{"compound": "t-ZrO₂ (001) slab in vacuum (P42/nmc, 6 cation layers)", "system": "top and bottom surfaces each with 1 HCl added per 26 Å², Miller indices of the 3.6 × 3.6 × 5.2 Å cell", "method": "r2SCAN+rVV10", "remark": "not checked against measurements; the film left that phase as it relaxed, and what it became depends on the search", "mean bond length of O bound to 4 cations (at the surface) [Å]": 2.20, "mean Bader charge of O bound to 4 cations (at the surface) [e]": -1.35, "mean bond length of OH bound to 2 cations (at the surface) [Å]": 2.13, "mean Bader charge of OH bound to 2 cations (at the surface) [e]": -0.69}
{"compound": "t-Hf₀.₅Zr₀.₅O₂ (101) slab in vacuum (P42/nmc, 5 cation layers)", "system": "top and bottom each with 4 NH instead of O per 45 Å² cell, alternating atomic layers of Hf and Zr, (hkl) in the 3.6 × 3.6 × 5.2 Å setting", "method": "r2SCAN+rVV10", "remark": "not checked against measurements; sensitive to the arrangement of H", "mean bond length of O bound to 4 cations (at the face with the lower vacuum level) [Å]": 2.20, "mean Bader charge of O bound to 4 cations (at the face with the lower vacuum level) [e]": -1.35}
{"compound": "a free-standing (010) film of 4 cation layers cut from polar orthorhombic (Pca21) HfO2", "system": "polar axis c, with 2 H2O taken up on each face per 26 Å² cell", "method": "r2SCAN+rVV10", "remark": "not checked against measurements", "mean bond length of O bound to 4 cations (at the surface) [Å]": 2.16, "mean Bader charge of O bound to 4 cations (at the surface) [e]": -1.33, "mean bond length of OH bound to 1 cation (at the surface) [Å]": 1.99, "mean Bader charge of OH bound to 1 cation (at the surface) [e]": -0.66, "mean bond length of OH bound to 2 cations (at the surface) [Å]": 2.14, "mean Bader charge of OH bound to 2 cations (at the surface) [e]": -0.67}